Computed values

We ran WC on the (0001) surface of Pd3Zn2Al2 [R-3m] (13.6 Å film) and found that its density of states within about 0.2 eV of the Fermi level is 0.342 states/eV per atom.